crystal, symmetry, functional, calculated minimum direct energy gap [eV]
UPdKSe3, Cmcm, HSE06, 0.96